First-principles data

With PET-OMAD-S+D3(BJ) (machine-learned potential), we obtain for tetragonal Al2Ru (I4/mmm) (uniaxial strain ε = +2% along [110]) a volume per atom of 13.4 Å3/atom. With vdW-DF3-opt2, we obtain for cubic Ge3Cl8 (F-43c) (at a pressure of 6 GPa) a calculated electronic band gap of 3.54 eV. Calculations on orthorhombic Ir2TiWO8 (Cmm2) ((100) plane strained biaxially by +1%) with GGA-PBEsol yield a strain energy per atom of 3.474 meV per atom and a mean biaxial stress (tension positive) of 5.383 GPa. With HSE06, we obtain for rhombohedral Sn4Au2Ni (R-3m) (fixed PdAu2Sn4 cell) a calculated electronic band gap of 0.00 eV.